Calculated properties

Task: estimate the r2SCAN meta-GGA result for BaAuZn2Ga (space group I4mm, tetragonal).
Answer: electrons per atom (filled shells, Ga 4s) 1.6, band centre from the Fermi level (filled shells, Ga 4s) -6.18 eV, electrons per atom (filled shells, Ga 4p) 3.3 and band centre from the Fermi level (filled shells, Ga 4p) -2.24 eV

Task: estimate the r2SCAN meta-GGA result for the 99Ru Mössbauer parameters of TiVRu2 (space group Fm-3m, cubic).
Answer: isomer shift against Ru metal (Ru) 0.05 mm/s, quadrupole coupling (Ru) 0.07 mm/s, field gradient Vzz (Ru) 0.86 ×10²¹ V/m² and field gradient's asymmetry (Ru) 0.00

Q: What does r2SCAN meta-GGA give for NaAg2BiO4 (space group P4/nmm, tetragonal)?
A: The plasma frequency is 1.72 eV, the rms Fermi velocity is 2.72 ×10⁵ m/s, the resistivity times mean free path is 49.9 ×10⁻¹⁶ Ω m², the lowest plasma frequency is 1.04 eV, the highest plasma frequency is 1.97 eV and the resistivity times mean free path along best axis is 40.0 ×10⁻¹⁶ Ω m².

Q: What does r2SCAN+rVV10 give for Na3TlIn2Br6 (space group C2/m, monoclinic)?
A: The electron mass (at 19° from [10−1]) is 0.48 m_e, the electron mass (along b) is 0.62 m_e and the electron mass (at 23° from [101]) is 0.63 m_e.